{"formula": "amorphous Si3N4 with 4.3 NH2 and 4.3 NH per nm², carrying the product of Ru(chd)(CO)3 → Ru(chd)(CO)2* + CO", "case": "H2 adsorbed, in-plane cell area 1.16 nm²", "xc": "transition-state theory on r2SCAN+rVV10", "remark": "not checked against measurements; one patch of a glass that a learned potential made; the slab has a lower form", "Arrhenius parameter Ea of molecular desorption at 250 °C [eV]": 0.10, "log10 of the pre-exponential factor for molecular desorption in s⁻¹ at 250 °C": 13.1, "log10 of the rate coefficient for molecular desorption in s⁻¹ at 150 °C": 12.0, "log10 of the rate coefficient for molecular desorption in s⁻¹ at 250 °C": 12.2, "log10 of the rate coefficient for molecular desorption in s⁻¹ at 350 °C": 12.3, "log10 of the rate coefficient for molecular desorption in s⁻¹ at 450 °C": 12.4}
{"formula": "amorphous SiO2 with 4.1×10¹⁴ OH/cm²", "case": "Mo(CO)6 adsorbed on a full inhibitor layer of bis(dimethylamino)dimethylsilane (bound by SiMe2(NMe2)2 + H* → SiC4H12N* + C2H7N; 2.1 per nm²), in-plane cell area 1.45 nm²", "xc": "transition-state theory on ωB97M-V//r2SCAN+rVV10", "remark": "not checked against measurements; one patch of a glass that a learned potential made; the slab has a lower form; with estimated vibrations", "Arrhenius parameter Ea of molecular desorption at 250 °C [eV]": 0.50, "log10 of the rate coefficient for molecular desorption in s⁻¹ at 150 °C": 10.5, "log10 of the rate coefficient for molecular desorption in s⁻¹ at 250 °C": 11.7, "log10 of the rate coefficient for molecular desorption in s⁻¹ at 350 °C": 12.4}
{"formula": "bare W(110)", "case": "HfCl4 adsorbed on a full inhibitor layer of 1,2,4-triazole (bound by triazole → C2H3N3*; 2.7 per nm²), less one molecule per cell,, 1.48 nm² cell", "xc": "transition-state theory on r2SCAN+rVV10", "remark": "not checked against measurements; with estimated vibrations", "Arrhenius parameter Ea of molecular desorption at 250 °C [eV]": 3.33, "log10 of the pre-exponential factor for molecular desorption in s⁻¹ at 250 °C": 18.3, "log10 of the rate coefficient for molecular desorption in s⁻¹ at 150 °C": -21.3, "log10 of the rate coefficient for molecular desorption in s⁻¹ at 250 °C": -13.7, "log10 of the rate coefficient for molecular desorption in s⁻¹ at 350 °C": -8.6}
{"formula": "amorphous Al2O3 with 7.2 OH per nm²", "case": "H2O adsorbed on a full inhibitor layer of (dimethylamino)trimethylsilane (bound by SiMe3(NMe2) + H* → SiC3H9* + C2H7N; 2.7 per nm²), 1.11 nm² cell", "xc": "transition-state theory on r2SCAN+rVV10", "remark": "this method missed its lab check on layers' densities and losses; one patch of a glass that a learned potential made; the slab has a lower form", "Arrhenius parameter Ea of molecular desorption at 250 °C [eV]": 0.80, "log10 of the pre-exponential factor for molecular desorption in s⁻¹ at 250 °C": 16.7, "log10 of the rate coefficient for molecular desorption in s⁻¹ at 150 °C": 7.1, "log10 of the rate coefficient for molecular desorption in s⁻¹ at 250 °C": 9.0, "log10 of the rate coefficient for molecular desorption in s⁻¹ at 350 °C": 10.2, "log10 of the rate coefficient for molecular desorption in s⁻¹ at 450 °C": 11.0}